crystal & space group & case & theory & lattice parameter along the a axis [Å] & lattice constant c [Å] & volumetric mass density [g/cm^3] & ⟨dNN⟩ [Å] & minimum distance from Hf to its nearest neighbors [Å] & maximum first-shell Hf–neighbour separation r_max [Å] \\
\hline
tetragonal Pb2HfSnO6 (lead hafnium tin oxide) & P4/mmm & at 10 GPa & DFT-r2SCAN & 4.041 & 8.028 & 10.23 & 2.175 & 2.021 & 2.021 \\